{"formula": "ordered RbCl0.5Br0.5", "sg": "P4/mmm", "case": "-1.5% (001) biaxial strain", "xc": "DFT-PBEsol", "energy difference ΔE with respect to the unstrained lattice [meV atom⁻¹]": 2.185, "half-trace of the in-plane stress tensor (compression negative) [GPa]": -0.734}
{"formula": "lithium indium oxide", "sg": "R-3m", "case": "uniaxially strained by -1.5% along [0001]", "xc": "PBE+D3(BJ)", "energy difference ΔE with respect to the unstrained lattice [meV atom⁻¹]": 1.028, "stress along the uniaxial loading direction (positive for tension) [GPa]": -1.985}
{"formula": "Ga3Al2AsSb4", "sg": "Cm", "case": "-2% (001) biaxial strain", "xc": "DFT-PBEsol", "energy difference ΔE with respect to the unstrained lattice [meV atom⁻¹]": 7.309, "half-trace of the in-plane stress tensor (compression negative) [GPa]": -2.112}
{"formula": "Zn2SnGeO6", "sg": "R3", "case": "-1.5% (0001) biaxial strain", "xc": "SevenNet-l3i5 (machine-learned potential)", "energy difference ΔE with respect to the unstrained lattice [meV atom⁻¹]": 5.731, "half-trace of the in-plane stress tensor (compression negative) [GPa]": -5.720}
{"formula": "CdHgSeTe", "sg": "Pmm2", "case": "-3% (001) biaxial strain", "xc": "Stillinger-Weber (force field)", "energy difference ΔE with respect to the unstrained lattice [meV atom⁻¹]": 10.81, "half-trace of the in-plane stress tensor (compression negative) [GPa]": -1.860}
{"formula": "HgZnSeTe", "sg": "R3m", "case": "-1.2% (0001) biaxial strain", "xc": "PET-OMAD-S+D3(BJ) (machine-learned potential)", "energy difference ΔE with respect to the unstrained lattice [meV atom⁻¹]": 2.220, "half-trace of the in-plane stress tensor (compression negative) [GPa]": -1.110}
{"formula": "InGaAsSb", "sg": "Pmm2", "case": "+1.5% (010) biaxial strain", "xc": "DFT (r2SCAN)", "energy difference ΔE with respect to the unstrained lattice [meV atom⁻¹]": 4.309, "half-trace of the in-plane stress tensor (compression negative) [GPa]": 1.629}
{"formula": "wurtzite beryllia", "case": "uniaxially strained by +1.6% along [0001]", "xc": "Tersoff (force field)", "energy difference ΔE with respect to the unstrained lattice [meV atom⁻¹]": 2.828, "stress along the uniaxial loading direction (positive for tension) [GPa]": 7.588}
{"formula": "GeSi2N4", "sg": "Cc", "case": "uniaxially strained by +1% along [010]", "xc": "SevenNet-0+D3(BJ) (machine-learned potential)", "energy difference ΔE with respect to the unstrained lattice [meV atom⁻¹]": 1.063, "stress along the uniaxial loading direction (positive for tension) [GPa]": 3.361}
{"formula": "ordered PbS0.6Te0.4", "sg": "I4/mmm", "case": "+1.5% biaxial (110) strain at constant perpendicular cell length", "xc": "rev-vdW-DF2", "energy difference ΔE with respect to the unstrained lattice [meV atom⁻¹]": 5.081, "half-trace of the in-plane stress tensor (compression negative) [GPa]": 1.665}
{"formula": "sinoite (disilicon dinitride oxide)", "case": "+2.4% biaxial (001) strain at constant perpendicular cell length", "xc": "PET-OMat-S (machine-learned potential)", "energy difference ΔE with respect to the unstrained lattice [meV atom⁻¹]": 15.68, "half-trace of the in-plane stress tensor (compression negative) [GPa]": 8.739}
{"formula": "FeSeS", "sg": "Pmn21", "case": "+2.4% (100) biaxial strain", "xc": "PET-OMAD-S (machine-learned potential)", "energy difference ΔE with respect to the unstrained lattice [meV atom⁻¹]": 15.51, "half-trace of the in-plane stress tensor (compression negative) [GPa]": 6.744}